Computed values

- Ti₉Ta₇N₂₄ in R-3, no. 148: r2SCAN net spin moment 0.0 μB/atom
- LiMnSe₂ in I-42d, no. 122: the study of a magnetic slab (r2SCAN) increase in the most magnetic element's local moment at the surface 0.18 μ_B